Computed values

1. CuAu₈Zn₂ in C2/m: r²SCAN 44 component of the elastic stiffness tensor in Voigt notation 24.3 GPa, 55 component of the elastic stiffness tensor in Voigt notation 13.6 GPa, 66 component of the elastic stiffness tensor in Voigt notation 38.7 GPa, 15 component of the elastic stiffness tensor in Voigt notation -6.8 GPa, 25 component of the elastic stiffness tensor in Voigt notation 7.7 GPa, 35 component of the elastic stiffness tensor in Voigt notation 4.2 GPa
2. InGeSe₃ in P-31m: HSE06 calculated Eg (direct) 1.84 eV, calculated band-gap energy (incl. SOC) 1.39 eV
3. Cs₃Bi₂UTe₆ in C2/m: r²SCAN+rVV10 average electron effective mass 0.59 m_0
4. NaOs₂F₁₁ in I4/mcm: r²SCAN absolute value of the spin moment μS at the Os site (SOC included) 1.25 Bohr magnetons
5. Sc2IrSi3 in Cm: r²SCAN Im ε_inter at ħω = 0.5 eV 44, Im ε_inter at ħω = 0.75 eV 54, Im ε_inter at ħω = 1 eV 47, Im ε_inter at ħω = 1.25 eV 35, Im ε_inter at ħω = 1.5 eV 27, Im ε_inter at ħω = 2 eV 23
6. Ca3Cu11 in Immm: r²SCAN width of the hyperbolic region 0.00 eV, average imaginary part of the interband relative permittivity (800–2500 nm) 35
7. LiGe in I4₁/a: r²SCAN Im ε_inter at ħω = 3 eV 17, Im ε_inter at ħω = 5 eV 8.8
8. SrCaPtAg in F-43m: r²SCAN density of states at the Fermi level with spin-orbit coupling 0.56 per eV per atom
9. Na₂Co(PO₄)F in P6₃/m: r²SCAN+U electron effective mass for density of states calculations 45 m_0, NC (300 K) 7.7e+21 cm⁻³, spacing of the two lowest conduction bands in the spin channel of the CBM 0.00 eV, hole effective mass 8.6 m_0, density of states effective mass of holes 9.7 m_0, valence-band effective DOS at 300 K 7.5e+20 cm⁻³
10. La2PdAu4Ga3 in P-4m2: r²SCAN calculated band-gap energy (incl. SOC) 0.00 eV
11. HgTcF₅ in C2/c: r²SCAN calculated bandgap energy 0.00 eV
12. AmVO₄ in Fddd: r²SCAN largest sphere-integrated spin magnetisation 5.42 Bohr magnetons
13. Hf₂Ti₃As₂ in C2/m: r²SCAN Drude plasma frequency 1.95 eV, square root of the mean-square Fermi velocity 2.00 ×10⁵ m/s, interconnect figure of merit ρλ 28.7 ×10⁻¹⁶ Ω m², minimum plasma frequency 1.67 eV, maximum plasma frequency 2.18 eV, product of resistivity and electron mean free path along the most favourable axis 22.7 ×10⁻¹⁶ Ω m²
14. GeNb₃(PO₄)₆ in R3: r²SCAN Ge 4s PDOS per atom integrated over occupied states 0.6, barycentre of the filled part of the Ge 4s band referenced to the valence band edge Ev -13.40 eV, Ge 4p PDOS per atom integrated over occupied states 0.8, barycentre of the filled part of the Ge 4p band referenced to the valence band edge Ev -9.60 eV, Nb 4d PDOS per atom integrated over occupied states 2.4, barycentre of the filled part of the Nb 4d band referenced to the valence band edge Ev -7.21 eV
15. CsYBeTe₃ in Cmcm: r²SCAN+rVV10 shifted to the HSE06 gap refractive index extrapolated to infinite wavelength 2.46, ε∞ 6.07, refractive index at 589 nm 2.79, birefringence in the long-wavelength limit 0.158, refractive-index anisotropy at 589 nm 0.526, lowest photon energy with direct absorption coefficient α_dir ≥ 1 μm⁻¹ 2.12 eV
16. Ta₄GeC₂As in P-6m2: r²SCAN C 2p PDOS per atom integrated over occupied states 3.3, carbon 2p band centre (filled states only, Fermi level at zero) -5.26 eV, As 4s PDOS per atom integrated over occupied states 1.5, arsenic 4s band centre (filled states only, Fermi level at zero) -12.41 eV, As 4p PDOS per atom integrated over occupied states 3.7, arsenic 4p band centre (filled states only, Fermi level at zero) -4.49 eV
17. tetragonal PtO: HSE06 calculated Eg (direct) 1.03 eV, calculated band-gap energy (incl. SOC) 0.97 eV, calculated smallest direct gap including spin–orbit coupling (SOC) 0.97 eV [lab value: PtO (phase not stated): band gap 1.3 eV (anodic passive film on the metal)]
18. Mg5Au in Cmmm: r²SCAN Im ε_inter at ħω = 3 eV 3.9, Im ε_inter at ħω = 5 eV 1.3
19. La₂Ru₃ in Cmce: r²SCAN L* (CIELAB colour) 82, a* coordinate in CIELAB color space -1, b* -1, CIELAB chroma C* 1
20. ScHfRuCu in P4mm: r²SCAN Drude plasma frequency 4.98 eV, square root of the mean-square Fermi velocity 5.42 ×10⁵ m/s, interconnect figure of merit ρλ 11.0 ×10⁻¹⁶ Ω m², minimum plasma frequency 4.63 eV, maximum plasma frequency 5.61 eV, product of resistivity and electron mean free path along the most favourable axis 9.08 ×10⁻¹⁶ Ω m²
21. C₁₀H₁₀Cl₂CoN₂O₂ in C2/c: r²SCAN+rVV10 E_f -0.32 eV/atom
22. Ra3ThS7 in Imm2: HSE06 calculated bandgap energy 2.92 eV
23. PuH₂CP₂O₆ in C2/m: r²SCAN+U main component Vzz of the EFG tensor at C 0.46 ×10²¹ V/m², asymmetry parameter of the electric field gradient at C 0.68, main component Vzz of the EFG tensor at P 2.79 ×10²¹ V/m², asymmetry parameter of the electric field gradient at P 0.37
24. C₆H₄F₂ in P2₁/c: r²SCAN+rVV10 average electron effective mass 5.80 m_0